Calculated properties

compound & system & theory & remark & BE(Ru 3d5/2) relative to the Fermi edge with single-line experimental calibration [eV] & Ru 3d5/2 CLS relative to the substrate component [eV] & Ru 3d5/2 BE shift from the substrate line (initial-state part only) [eV] & core-hole screening contribution to the Ru 3d5/2 BE shift relative to the substrate signal [eV] \\
\hline
pristine Ru(0001) & surface Ru atom (bonded to H and 9 Ru, and to 2 C of the adsorbate; 0.1 Å above the adsorbate-free surface's top heavy atom) beside intact adsorbed Ru(acac)3, surface concentration Γ = 0.63 nm⁻² & r2SCAN ΔSCF on r2SCAN+rVV10 geometries & its lab check passed, but had no case like this; partly dissociated, with a bond stretched by over 18% & 279.68 & -0.31 & -0.31 & 0.00 \\